DFT-r2SCAN gives an O atom (bonded to 2 In, 1 Ga and 1 Zn; 2.70 Å from the defect) at an O vacancy holding two H (charge 0; as two H on metals; the missing O was bonded to 1 In, 1 Ga and 1 Zn; nearest metals Ga at 1.8 Å, Zn at 2.2 Å, In at 2.3 Å, Zn at 2.8 Å and Ga at 3.6 Å) in InGaZnO₄ (amorphous) (remark: such values missed their lab check; a learned potential made the glass; includes a lasting rearrangement of the glass) a ¹⁷O quadrupolar coupling constant C_Q of -3.33 MHz and a quadrupolar asymmetry of 0.35.
LAK on r²SCAN geometries predicts that an O atom (bonded to 2 Ga and 1 Zn; 3.31 Å from the defect) at an O vacancy holding one H (charge +1; as H on metal; the missing O was bonded to 3 Ga; nearest metals Ga at 1.8 Å, Ga at 2.0 Å, Ga at 2.3 Å, Ga at 3.3 Å and Zn at 3.4 Å) in amorphous Ga-Zn oxide (Ga:Zn = 2:1) (remark: such values missed their lab check; a learned potential made the glass) has a ¹⁷O quadrupolar coupling constant C_Q of 4.85 MHz.
HSE06 on r²SCAN geometries gives an O atom (bonded to 2 In, 1 Ga and 1 Zn at 1.81 to 2.34 Å) in amorphous oxide with a metal composition of In:Ga:Zn = 1:2:1 (quenched structure 2, no defects) (remark: such values missed their lab check; a learned potential made the glass) a ¹⁷O quadrupolar coupling constant C_Q of -3.29 MHz.
r²SCAN with semicore states gives an O atom (bonded to 2 In, 1 Ga and 1 Zn at 1.84 to 2.60 Å) in amorphous oxide with a metal composition of In:Ga:Zn = 2:2:1 (quenched structure 3, no defects) (remark: such values missed their lab check; a learned potential made the glass) a ¹⁷O quadrupolar coupling constant C_Q of -3.99 MHz.
LAK on r²SCAN geometries predicts that an O atom (bonded to 2 In and 1 Zn; 2.92 Å from the defect) at an O vacancy holding one H (charge +1; as H on metal; the missing O was bonded to 1 In, 1 Ga and 2 Zn; nearest metals Ga at 1.7 Å, Zn at 2.1 Å, In at 2.5 Å, Zn at 2.8 Å and Zn at 3.5 Å) in amorphous oxide with a metal composition of In:Ga:Zn = 4:2:3 (remark: such values missed their lab check; a learned potential made the glass) has a ¹⁷O quadrupolar coupling constant C_Q of 4.38 MHz.
HSE06 on r²SCAN geometries gives an O atom (bonded to 3 In; 2.85 Å from the defect) at interstitial H (charge -1; as a hydroxyl; nearest metals In at 2.3 Å, In at 2.6 Å, In at 2.7 Å, In at 2.8 Å and In at 3.0 Å) in amorphous In2O3 (remark: such values missed their lab check; a learned potential made the glass; it may ionize in a larger cell; metals trap two of the electrons, and in HSE06 such forms are almost never as stable as charge +1; includes a lasting rearrangement of the glass) a ¹⁷O quadrupolar coupling constant C_Q of 5.99 MHz.
DFT-r2SCAN gives an O atom (bonded to 3 In and 1 Ga; 3.72 Å from the defect) at an O vacancy (charge 0; the missing O was bonded to 3 In and 1 Zn; nearest metals In at 1.7 Å, In at 2.1 Å, Zn at 2.3 Å, In at 2.4 Å and Zn at 3.3 Å) in amorphous oxide with a metal composition of In:Ga:Zn = 4:1:1 (remark: such values missed their lab check; a learned potential made the glass; it may ionize in a larger cell) a ¹⁷O quadrupolar coupling constant C_Q of 2.04 MHz and a quadrupolar asymmetry of 0.77.
LAK on r²SCAN geometries gives an O atom (bonded to 2 In and 1 Zn; 1.60 Å from the defect) at interstitial H (charge +1; as a hydroxyl; nearest metals Zn at 2.2 Å, In at 2.6 Å, In at 2.7 Å, In at 2.8 Å and In at 2.9 Å) in amorphous oxide with a metal composition of In:Ga:Zn = 10:1:1 (remark: such values missed their lab check; a learned potential made the glass) a ¹⁷O quadrupolar coupling constant C_Q of 3.68 MHz.
DFT-r2SCAN predicts that an O atom (bonded to 1 Ga and 3 Zn; 3.43 Å from the defect) at an O vacancy (charge 0; the missing O was bonded to 1 Ga and 2 Zn; nearest metals Ga at 1.5 Å, Zn at 1.6 Å, Zn at 2.0 Å, Ga at 3.1 Å and Zn at 3.6 Å) in amorphous Ga-Zn-O with Ga:Zn = 1:2 (remark: such values missed their lab check; a learned potential made the glass) has a ¹⁷O quadrupolar coupling constant C_Q of -1.76 MHz and a quadrupolar asymmetry of 0.89.
LAK on r²SCAN geometries gives an O atom (bonded to 3 In and 2 Zn at 2.01 to 2.61 Å) in amorphous oxide with a metal composition of In:Ga:Zn = 5:1:3 (quenched structure 2, no defects) (remark: such values missed their lab check; a learned potential made the glass) a ¹⁷O quadrupolar coupling constant C_Q of 3.34 MHz.
DFT-r2SCAN gives an O atom (neighbours Zn at 1.91 Å (which has 3 O), Zn at 2.00 Å (4 O), Zn at 2.01 Å (4 O), In at 2.14 Å (5 O); 3.08 Å from the defect) at an O vacancy (charge +2; the missing O was bonded to 2 In and 2 Zn; nearest metals In at 2.2 Å, Zn at 2.5 Å, Zn at 2.5 Å, In at 2.7 Å and In at 3.2 Å) in amorphous In-Zn-O with In:Zn = 1:3 (remark: such values missed their lab check; a learned potential made the glass) a ¹⁷O quadrupolar coupling constant C_Q of 2.23 MHz and a quadrupolar asymmetry of 0.60.
LAK on r²SCAN geometries gives an O atom (bonded to 4 Zn at 1.96 to 2.09 Å) in amorphous In-Ga-Zn oxide (In:Ga:Zn = 1:1:2) (defect-free, quenched sample 3) (remark: such values missed their lab check; a learned potential made the glass) a ¹⁷O quadrupolar coupling constant C_Q of 4.34 MHz.
HSE06 on r²SCAN geometries predicts that an O atom (bonded to 2 In and 1 Zn; to 3 In and 1 Zn without the defect; 3.35 Å from the defect) at interstitial H (charge -1; as a hydroxyl; nearest metals Zn at 2.3 Å, Zn at 2.5 Å, In at 2.6 Å, In at 2.6 Å and In at 2.9 Å) in amorphous oxide with a metal composition of In:Ga:Zn = 3:1:2 (remark: such values missed their lab check; a learned potential made the glass; it may ionize in a larger cell; metals trap two of the electrons, and in HSE06 such forms are almost never as stable as charge +1) has a ¹⁷O quadrupolar coupling constant C_Q of 4.31 MHz.
LAK on r²SCAN geometries predicts that an O atom (bonded to 2 In, 1 Ga and 1 Zn at 1.93 to 2.16 Å) (the higher in coupling of 2 such) in amorphous In-Ga-Zn oxide (In:Ga:Zn = 2:1:1) (defect-free, quenched sample 2) (remark: such values missed their lab check; a learned potential made the glass; the sign means little, as η is near 1) has a ¹⁷O quadrupolar coupling constant C_Q of 0.92 MHz.
r²SCAN with semicore states predicts that an O atom (bonded to 2 Ga and 2 Zn at 1.87 to 2.27 Å) in amorphous oxide with a metal composition of In:Ga:Zn = 1:3:2 (quenched structure 2, no defects) (remark: such values missed their lab check; a learned potential made the glass; the sign means little, as η is near 1) has a ¹⁷O quadrupolar coupling constant C_Q of 3.51 MHz.
HSE06 on r²SCAN geometries predicts that an O atom (bonded to 2 In and 1 Ga at 1.90 to 2.16 Å) in amorphous In-Ga-Zn oxide (In:Ga:Zn = 5:1:6) (defect-free, quenched sample 4) (remark: such values missed their lab check; a learned potential made the glass) has a ¹⁷O quadrupolar coupling constant C_Q of 4.18 MHz.
HSE06 on r²SCAN geometries gives an O atom (bonded to 3 In and 1 Ga at 2.06 to 2.22 Å) in amorphous In-Ga-O with In:Ga = 3:1 (quenched structure 2, no defects) (remark: such values missed their lab check; a learned potential made the glass) a ¹⁷O quadrupolar coupling constant C_Q of -2.92 MHz.
DFT-r2SCAN gives an O atom (bonded to 3 Ga at 1.88 to 1.98 Å) in Ga₂O₃ (amorphous) (quenched structure 4, no defects) (remark: such values missed their lab check; a learned potential made the glass) a ¹⁷O quadrupolar coupling constant C_Q of 6.71 MHz and a quadrupolar asymmetry of 0.23.
LAK on r²SCAN geometries gives an O atom (bonded to 1 In and 2 Ga; 3.18 Å from the defect) at an O vacancy holding one H (charge -1; as H on metal; the missing O was bonded to 1 In and 2 Ga; nearest metals In at 1.5 Å, Ga at 1.7 Å, Ga at 2.7 Å, Ga at 3.5 Å and In at 3.7 Å) in amorphous In-Ga oxide (In:Ga = 1:1) (remark: such values missed their lab check; a learned potential made the glass; metals trap two of the electrons, and in HSE06 such forms are almost never as stable as charge +1) a ¹⁷O quadrupolar coupling constant C_Q of 3.80 MHz.
LAK on r²SCAN geometries gives an O atom (bonded to 2 In and 2 Zn; 2.98 Å from the defect) at an O vacancy (charge +2; the missing O was bonded to 2 In and 1 Zn; nearest metals In at 2.0 Å, In at 2.1 Å, Zn at 2.8 Å, Zn at 3.3 Å and Zn at 3.5 Å) in amorphous In-Zn-O with In:Zn = 1:1 (remark: such values missed their lab check; a learned potential made the glass) a ¹⁷O quadrupolar coupling constant C_Q of -2.02 MHz.